{"formula": "the second transition state in the aqueous cleavage of the Ge-F bond of Ge(OH)3-F by HF", "case": "3 further explicit waters, etchant at 1 mol/L, associative path; at this point: Ge-F breaks and H transfer", "xc": "ωB97M-V/SMD//B3LYP-D4", "Wiberg bond index of the Ge–F bond to the leaving group": 0.11, "intrinsic atomic orbital (IAO) charge on the Ge center [e]": 1.83, "net atomic charge of the leaving F from IAO population analysis [e]": -0.61}